{"compound": "amorphous In-Zn oxide (In:Zn = 1:5)", "system": "H atom (of a hydroxyl; nearest O at 0.977 and 2.07 Å; its O has Zn at 2.04 Å (which has 4 O), Zn at 2.06 Å (4 O), Zn at 2.09 Å (4 O)) at interstitial H (charge -1; as a hydroxyl; nearest metals Zn at 2.4 Å, Zn at 2.4 Å, Zn at 2.5 Å, Zn at 2.6 Å and Zn at 2.6 Å)", "method": "r²SCAN", "remark": "such values missed their lab check, which had only other elements; a learned potential made the glass; it may ionize in a larger cell; metals trap two of the electrons, and in HSE06 such forms are almost never as stable as charge +1; includes a lasting rearrangement of the glass", "NQCC C_Q for ²H [MHz]": 0.259, "EFG asymmetry parameter η": 0.01}
{"compound": "a-Ga-Zn-O (cation ratio Ga:Zn = 5:1)", "system": "H atom (neighbours Ga at 1.55 Å (which has 4 O); nearest O at 2.67 and 2.69 Å) at interstitial H (charge -1; as H on metal; nearest metals Ga at 1.6 Å, Ga at 2.7 Å, Ga at 3.2 Å, Ga at 3.2 Å and Zn at 3.4 Å)", "method": "LAK on r2SCAN geometries", "remark": "such values missed their lab check, which had only other elements; a learned potential made the glass; usually not the lowest form at this charge; includes a lasting rearrangement of the glass", "NQCC C_Q for ²H [MHz]": 0.080, "EFG asymmetry parameter η": 0.08}
{"compound": "amorphous In-Ga-Zn oxide (In:Ga:Zn = 1:3:6)", "system": "H atom (of a hydroxyl; nearest O at 1.022 and 1.51 Å; its O has Ga at 1.87 Å (which has 5 O), Zn at 2.05 Å (4 O)) at interstitial H (charge +1; as a hydroxyl; nearest metals Ga at 2.4 Å, Ga at 2.5 Å, Zn at 2.6 Å, Zn at 2.7 Å and Ga at 2.9 Å)", "method": "LAK on r2SCAN geometries", "remark": "such values missed their lab check, which had only other elements; a learned potential made the glass", "NQCC C_Q for ²H [MHz]": 0.142, "EFG asymmetry parameter η": 0.10}
{"compound": "amorphous In-Ga-Zn oxide (In:Ga:Zn = 5:1:3)", "system": "H atom (neighbours Zn at 1.70 Å (which has 3 O), In at 1.94 Å (6 O); nearest O at 2.61 and 2.73 Å) at an O vacancy holding one H (charge +1; as H on metal; the missing O was bonded to 2 In and 2 Zn; nearest metals In at 1.9 Å, Zn at 2.0 Å, Zn at 2.4 Å, In at 2.6 Å and Ga at 3.5 Å)", "method": "r²SCAN", "remark": "such values missed their lab check, which had only other elements; a learned potential made the glass", "NQCC C_Q for ²H [MHz]": 0.063, "EFG asymmetry parameter η": 0.10}
{"compound": "a-Ga-Zn-O (cation ratio Ga:Zn = 2:1)", "system": "H atom (neighbours Ga at 1.64 Å (which has 4 O), Ga at 1.73 Å (4 O); nearest O at 2.33 and 2.53 Å) at an O vacancy holding one H (charge -1; as H on metal; the missing O was bonded to 3 Ga; nearest metals Ga at 1.5 Å, Ga at 2.0 Å, Zn at 2.7 Å, Ga at 2.8 Å and Zn at 3.4 Å)", "method": "LAK on r2SCAN geometries", "remark": "such values missed their lab check, which had only other elements; a learned potential made the glass; metals trap two of the electrons", "NQCC C_Q for ²H [MHz]": 0.085, "EFG asymmetry parameter η": 0.27}
{"compound": "a-Ga-Zn-O (cation ratio Ga:Zn = 1:2)", "system": "H atom (of a hydroxyl; nearest O at 0.999 and 1.72 Å; its O has Ga at 1.89 Å (which has 4 O), Zn at 2.03 Å (4 O)) at interstitial H (charge +1; as a hydroxyl; nearest metals Ga at 2.4 Å, Zn at 2.4 Å, Zn at 2.5 Å, Zn at 2.9 Å and Zn at 3.0 Å)", "method": "LAK on r2SCAN geometries", "remark": "such values missed their lab check, which had only other elements; a learned potential made the glass; includes a lasting rearrangement of the glass", "NQCC C_Q for ²H [MHz]": 0.195, "EFG asymmetry parameter η": 0.13}
{"compound": "amorphous In-Ga-Zn-O (In:Ga:Zn = 4:1:1)", "system": "H atom (neighbours In at 1.85 Å (which has 4 O), In at 2.09 Å (5 O); nearest O at 2.69 and 2.76 Å) at interstitial H (charge -1; as H on metal; nearest metals In at 1.8 Å, In at 2.1 Å, Zn at 3.0 Å, In at 3.1 Å and In at 3.4 Å)", "method": "HSE06 on r2SCAN geometries", "remark": "such values missed their lab check, which had only other elements; a learned potential made the glass; usually not the lowest form at this charge", "NQCC C_Q for ²H [MHz]": 0.051, "EFG asymmetry parameter η": 0.29}
{"compound": "a-In-Ga-O (cation ratio In:Ga = 2:1)", "system": "H atom (neighbours Ga at 1.68 Å (which has 4 O), In at 1.90 Å (5 O); nearest O at 2.30 and 2.40 Å) at interstitial H (charge -1; as H on metal; nearest metals Ga at 1.7 Å, In at 1.9 Å, Ga at 3.0 Å, In at 3.2 Å and In at 3.4 Å)", "method": "LAK on r2SCAN geometries", "remark": "such values missed their lab check, which had only other elements; a learned potential made the glass; the structure isn't a minimum in HSE06; usually not the lowest form at this charge", "NQCC C_Q for ²H [MHz]": 0.064, "EFG asymmetry parameter η": 0.40}